r2SCAN+rVV10 run on polar orthorhombic (Pca21) Hf0.5Zr0.5O2 with Al on 12.5% of the cation sites and Mo on 6.25% of the cation sites, stress-free, one quasi-random Hf13Zr13Al4Mo2O64 cell finished: mean Born effective charge of Al = 3.45 e, mean Born effective charge of Hf = 5.24 e, mean Born effective charge of Zr = 5.32 e, mean Born effective charge of Mo = 6.28 e, mean Born effective charge of O = -2.56 e